Crystal, Case, Functional, Result
antipolar Pbca-ZrO2 with 6.25% of the host cations replaced by tin, "film constrained in plane to the (111) net of the polar phase, biaxially strained by +2%, own lowest-energy orientation, alloy modeled by one Zr30Sn2O64 SQS", r2SCAN+rVV10, average Bader charge of Sn 2.58 e; average Bader charge of Zr 2.69 e; average Bader charge of O -1.34 e
non-polar Pbcn phase of Hf0.5Zr0.5O2 with 6.25% of the cations replaced by Sn, "film constrained in plane to the (001) net of the polar phase, biaxially strained by 0%, own lowest-energy orientation, alloy modeled by one Hf15Zr15Sn2O64 SQS", r2SCAN+rVV10, average Bader charge of Sn 2.61 e; average Bader charge of Hf 2.74 e; average Bader charge of Zr 2.71 e; average Bader charge of O -1.36 e